Simulation summary

| Compound | Space group | Case | Theory | Remark | Result | experimental value |
|---|---|---|---|---|---|---|
| monoclinic Ga2Se3 | - | - | OFR2 | - | ΔHf -0.63 eV atom⁻¹ | Ga2Se3 (phase not stated): formation enthalpy -406 kJ/mol |
| Na2AlGaS4 | I-4 | - | PBEsol | - | elastic Debye temperature θD 253.4 K | - |
| Co2Ni2Ga3Hg | Fmmm | - | PBEsol | - | mixing energy relative to CoNiGa2 and CoNiHg2 in the P4/mmm structure 62.74 meV per atom; VRH Poisson's ratio 0.377; longitudinal wave velocity of the polycrystalline aggregate 4.697 km s⁻¹; aggregate shear-wave velocity VS 2.090 km s⁻¹; elastic Debye temperature θD 301.8 K | - |
| Sn4GeSi3 | R3m | - | r²SCAN | - | cell volume per atom 27.5 A^3/atom | - |
| LiTlS | P3m1 | strained +2.25% in shear between [0001] and [1-100] | MACE-MPA-0 (machine-learned potential) | - | strain energy 0.151 meV per atom; shear stress τ 0.091 GPa | - |
| Rb2Pb2STe2 | C2/m | - | vdW-DF3-opt2 | - | orientationally averaged effective hole mass (harmonic average) 0.561 m_0 | - |
| MgTiCu4In2 | P4/mmm | - | PET-OMat-S (machine-learned potential) | - | elastic modulus C44 65.53 GPa; VRH Poisson's ratio 0.336; longitudinal wave velocity of the polycrystalline aggregate 4.361 km s⁻¹; aggregate shear-wave velocity VS 2.167 km s⁻¹; elastic Debye temperature θD 289.6 K | - |
| RaMg2TeS2 | Immm | using the RaMg2SeS2 cell parameters | PBEsol | doubtful | relative permittivity εr (electronic contribution, averaged over directions) 6.223; orientationally averaged refractive index in the long-wavelength limit 2.494 | - |